Simulation summary

crystal  symmetry  case  method  calculated energy gap [eV]
Ta2ZrHfSi2  -  film, in (100) orientation,, about 8 Å thick, with Ti for the outermost Ta  HISS  0.00
Cd2Hg2ZnSe5  I-4m2  (100) surface, 8.5 Å film  HISS  1.96